Computed values

PtCo4Ti [F-43m] by r²SCAN (remark: doubtful) → DOS within ~0.4 eV of EF 1.050 states/eV per atom, spin polarization near the Fermi level -56.67 %, maximum spin magnetic moment on a single atom 1.882 Bohr magnetons
LaCoAs2 [C2/m] by LDA → DOS within ~0.4 eV of EF 0.626 states/eV per atom, spin polarization near the Fermi level 3.90 %, maximum spin magnetic moment on a single atom 0.737 Bohr magnetons
BiCa2S [R-3m], O_{S} center, 1 out of 7 by r²SCAN+D3(BJ)-ATM → DOS within ~0.4 eV of EF 0.176 states/eV per atom
Ag3PdAu2Sn8 [Pm] by PBEsol → DOS within ~0.4 eV of EF 0.391 states/eV per atom, formation energy referenced to the R-3m phases of Pd2AuSn4 and Ag2AuSn4 3.704 meV atom⁻¹
Cu6Pt [R-3m], Pt_{Cu}[0] center (site 2 of 3), simulation box of 28 atoms by r²SCAN+SOC → DOS within ~0.4 eV of EF 0.311 states/eV per atom
InAu4Si [P-1], V_{Au}[0] center (site 4 of 4), simulation box of 36 atoms by HSE06 → DOS within ~0.4 eV of EF 0.268 states/eV per atom
Ti4ZrHfN6 [P3m1], V_{Zr}[0] center, simulation box of 48 atoms by HSE12s → DOS within ~0.4 eV of EF 0.306 states/eV per atom
Y3NiSn5 [P31m], Bi substituting for Sn (9-fold site), 1 in 15 by sX-LDA → DOS within ~0.4 eV of EF 0.494 states/eV per atom
B2 InRh, Zr_{In} center, 6.25% Zr doping by r²SCAN → DOS within ~0.4 eV of EF 0.494 states/eV per atom
Al7La3Mg2 [R-3m] by MS-B86bl → DOS within ~0.4 eV of EF 0.419 states/eV per atom
Ag4Pd2Ca [I4/mmm] by HISS → DOS within ~0.4 eV of EF 0.239 states/eV per atom
TiVMo2Pd2 [Imma] by HSE06 → DOS within ~0.4 eV of EF 0.427 states/eV per atom, formation energy referenced to the P4/nmm phases of VMoPd and TiMoPd -15.72 meV atom⁻¹
WNbS3Se [P3m1], P_{Se} center (site 1 of 2), 25% P doping by LDA → DOS within ~0.4 eV of EF 0.483 states/eV per atom
ZnAgAu6Sr2 [C2/m], V_{Au}[0] center (site 2 of 2), simulation box of 30 atoms by r²SCAN+D3(BJ) → DOS within ~0.4 eV of EF 0.351 states/eV per atom
Cu3Pt3Co2 [R3m], Ga_{Co} center (next to 6 Co and 6 Cu), 25% Ga doping by PBEsol → DOS within ~0.4 eV of EF 0.854 states/eV per atom, spin polarization near the Fermi level -31.35 %, net spin magnetization integrated over the cell 5.807 Bohr magnetons, maximum spin magnetic moment on a single atom 1.828 Bohr magnetons
AlNiPdRh [F-43m], Zn_{Ni} center, 1 out of 8 by PBEsol → DOS within ~0.4 eV of EF 1.063 states/eV per atom, spin polarization near the Fermi level -38.42 %, maximum spin magnetic moment on a single atom 0.559 Bohr magnetons
Al5CuNi2 [R3m], Al_{Ni}[0] center (6-fold site), simulation box of 32 atoms by PBEsol → DOS within ~0.4 eV of EF 0.448 states/eV per atom
Mo5V3N8 [P-6m2], Ti_{V} center (site 1 of 2), 16.7% Ti doping by r²SCAN (remark: doubtful: the cells may be in different spin or electronic states, so their differences needn't come from the stated change) → DOS within ~0.4 eV of EF 0.415 states/eV per atom
Sn3Au2Pd [R-3c], Ni_{Pd} center, 1 out of 4 by r²SCAN → DOS within ~0.4 eV of EF 0.361 states/eV per atom
AlNiCoRh [I-4m2], Ni_{Al}[0] center, simulation box of 32 atoms by r²SCAN → DOS within ~0.4 eV of EF 0.772 states/eV per atom, spin polarization near the Fermi level -59.67 %, maximum spin magnetic moment on a single atom 1.921 Bohr magnetons
Cu5Ag2Ni [Pmmm], V_{Ni}[0] center, simulation box of 32 atoms by LDA (VWN) → DOS within ~0.4 eV of EF 0.415 states/eV per atom
ordered W0.25Mo0.75 [Pm-3n], V_{Mo}[0] center, simulation box of 32 atoms by r²SCAN+SOC → DOS within ~0.4 eV of EF 0.612 states/eV per atom
Zr5HfP2As2 [Cm] by HISS → DOS within ~0.4 eV of EF 0.350 states/eV per atom, formation energy referenced to the Cmcm phases of Hf3PAs and Zr3PAs 2.959 meV atom⁻¹
D0c AlPt3, Mo_{Al} center, 1 out of 8 by r²SCAN → DOS within ~0.4 eV of EF 0.497 states/eV per atom